DFT results

- monoclinic HfO2, Ba-on-Hf substitution paired with a Ti-on-Hf substitution (Ba(Hf)–Ti(Hf)), charge -1, spin 1/2, about C1 symmetry, nucleus: Hf with 7 O at 2.04 to 2.20 Å, 2.15 Å from the atom with the most spin: r2SCAN on HSE06 geometries (remark: this charge is never the stable one; the isotropic part lacks core polarization) isotropic hyperfine coupling constant of ¹⁷⁷Hf -11.2 MHz, ¹⁷⁷Hf dipolar HFC A_dip (A∥ = A_iso + 2A_dip) -0.59 MHz